Calculated properties

r2SCAN+rVV10//rev-vdW-DF2 run on CH₃OH on Ir(111) with 13.6 preadsorbed F atoms per nm², 1.03 nm² cell (remark: the same calculation in rev-vdW-DF2 missed its lab check on clean surfaces) finished: adsorbate binding energy (negative = attractive) = -2.32 eV, adsorption energy relative to that on the clean surface (positive = destabilized) = -1.42 eV
LAK on r2SCAN geometries run on amorphous indium gallium oxide with an atomic In:Ga ratio of 1:1, In atom (bonded to 5 O; 3.63 Å from the defect) at an O vacancy holding two H (charge 0; as two H on metals; the missing O was bonded to 1 In and 2 Ga; nearest metals Ga at 1.9 Å, Ga at 2.0 Å, In at 2.2 Å, In at 3.5 Å and Ga at 3.7 Å) (remark: such values missed their lab check, which had only other elements; a learned potential made the glass) finished: nuclear quadrupole interaction constant C_Q(¹¹⁵In) = -182 MHz
HSE06 on r2SCAN geometries run on a-In–Ga–Zn–O with cation ratio In:Ga:Zn = 3:1:2, O atom (neighbours Zn at 1.92 Å (which has 4 O), Zn at 2.07 Å (5 O), In at 2.15 Å (5 O), In at 2.24 Å (6 O); 2.36 Å from the defect) with the most spin in its sphere at interstitial H (charge 0; as H on metal; nearest metals Zn at 1.7 Å, In at 1.9 Å, In at 2.8 Å, Zn at 2.9 Å and Zn at 3.0 Å) (remark: a learned potential made the glass; the structure isn't a minimum in HSE06; this form is never the stable one in HSE06) finished: contact hyperfine parameter for O-17 = -13.1 MHz, principal ¹⁷O hyperfine coupling constant of smallest magnitude = 22.7 MHz, ¹⁷O hyperfine coupling Ayy (intermediate-magnitude principal value) = 23.4 MHz, ¹⁷O HFC tensor principal value of greatest magnitude = -85.4 MHz
DFT-HSE06 run on β-Si₃N₄ [#176], substitutional Nb impurity at the Si site (Nb(Si)), net spin 0 μB at charge -3 and 1 μB at charge -4, in a metastable form at charge -3 (remark: one charge is never the lowest (negative U); an unsure charge correction; such energies were too low in their lab check) finished: Franck-Condon photoionization energy for electron release from charge -4 = 1.55 eV, classical (Franck-Condon) emission energy for radiative hole capture at charge -4 = 4.22 eV, vertical photoionization energy for hole emission from charge state -3 = 5.72 eV
r2SCAN+rVV10//rev-vdW-DF2 run on COH(ads) → OH(ads) + C(ads) on mixed-terminated (Co/Si) CoSi₂(110) (remark: the same calculation in rev-vdW-DF2 missed its lab check; the surface itself rearranges) finished: transition-state energy relative to the adsorbed reactant = 1.29 eV
scalar-relativistic PBE0 run on isolated C⁰–Ba⁰ atom pair, lowest electronic state found, relative to the separate atoms (remark: not checked against measurements) finished: interatomic potential energy U(r) at r = 1.6 Å = 0.868 eV, interatomic potential energy U(r) at r = 1.8 Å = -1.388 eV, interatomic potential energy U(r) at r = 2 Å = -2.338 eV
RPBE//r2SCAN+rVV10 run on clean vicinal Si(001)-2×1 with rebonded SB steps, reaction SiH3Cl(g) → SiH2Cl* + H* (dissociative adsorption) at two neighbouring rebonded atoms at a step's foot (bare Si and bare Si), 4.73 nm² cell (remark: r2SCAN+rVV10 missed its lab check on barriers; a structure isn't fully relaxed; its electronic state is in doubt; the steps were kept buckled, though a level form with spins is lower in some methods) finished: activation energy of the reverse reaction = 1.92 eV
HSE06-D3(BJ)//r2SCAN+rVV10 run on H-terminated 4H-SiC(0001̄), reaction Al(CH3)3(g) + H* → Al(CH3)2* + CH4(g) (exchange with a surface group; the two bonds swap partners) at a surface C atom, 0.98 nm² cell (remark: its k-points omit Γ, so the gap may be too wide) finished: position of the reacted slab's lowest empty electronic state relative to E_vac after release of any product gas = -1.03 eV
r2SCAN+rVV10 run on a free-standing (110) film of 6 cation layers cut from tetragonal (P42/nmc) HfO2, indexed on a 3.6 × 3.6 × 5.2 Å cell, at +3% biaxial strain, bare, held to its symmetry (remark: the same calculation in HSE06 missed its lab check; keeps its phase only while its symmetry is held; the k-mesh can miss a band edge) finished: IP (bulk VBM, average of both sides) = 7.98 eV
r2SCAN+rVV10 run on SF₆ on unpassivated, bare Ta(110), coverage 0.81 per nm², intact (remark: at best metastable, as a reacted form is lower in r2SCAN+rVV10) finished: sum of the net atomic Bader charges over the adsorbate = -0.08 e, adsorbate-induced work-function shift, Δφ = -0.13 eV
r2SCAN-D4//ωB97X-D3(BJ) run on dissociative electron ionisation of an isolated RhCl(OH) molecule giving neutral Rh(OH), Cl⁺ and 2 outgoing electrons (remark: not checked against measurements) finished: thermodynamic threshold energy at 0 K = 16.75 eV
DFT-r2SCAN run on amorphous InGaZnO4, Ga atom (neighbours O at 1.86, 1.90 and 1.90 Å; H at 1.54 Å; nearest metal Ga at 3.16 Å; 1.54 Å from the defect) at an O vacancy holding one H (charge -1; as H on metal; the missing O was bonded to 1 In and 2 Ga; nearest metals Ga at 1.5 Å, Zn at 1.6 Å, Zn at 2.3 Å, Ga at 2.5 Å and Ga at 3.0 Å) (remark: not checked against measurements; a learned potential made the glass; metals trap two of the electrons, and in HSE06 such forms are almost never as stable as charge +1; without the cell's charged background, about 0.2 eV higher per unit of positive charge; with the core hole its sign may differ) finished: initial-state contribution to the Ga 1s binding energy shift from the average over Ga atoms in the defect-free film = 0.30 eV, Ga 1s binding energy shift without final-state effects, relative to the same atom in the absence of the defect = 0.07 eV
rev-vdW-DF2 run on atomic S on the Al-terminated θ-CuAl2(001) surface, 1.4 S atoms/nm², most stable site finished: ν_min(S) (lowest of 3 modes, fixed host) = 170 cm-1, S vib. freq. (fixed host, 2nd highest of 3 modes) = 220 cm-1, highest of the three S normal-mode frequencies in a rigid host = 291 cm-1
CCSD(T)//ωB97X-D3(BJ) run on the gas-phase ion-pair formation e⁻ + AsHPh → AsPh⁺ + H⁻ + e⁻ (remark: not checked against measurements) finished: thermodynamic threshold energy at 0 K = 9.95 eV
LDA on r2SCAN+rVV10 geometries run on 180° ferroelectric domain wall parallel to (010) in the polar orthorhombic (Pca2_1) phase of Hf₀.₅₀₀Zr₀.₅₀₀O₂, with the tetragonal pattern reversed and the polar layers in register, which is locally Pbca, one random arrangement of 168 sites (remark: not checked against measurements) finished: domain wall energy density = -32 mJ/m², mean barrier for the wall to move one step, held flat (with oxygen staying in its cation tetrahedron) = 553 mJ/m²
PBEsol + Landauer transport run on Σ3 (110)/(114) [11̄0] asymmetric tilt grain boundary in gold, fcc phase (remark: the same calculation in r2SCAN missed its lab check) finished: ASR (area-specific resistance) = 0.151 fΩ m², mean electron reflection probability for incidence from the (110) grain = 13.0 %, mean electron reflection probability for incidence from the (114) grain = 10.7 %, conductance per area from the Landauer formula = 0.7843 ×10¹⁵ S/m²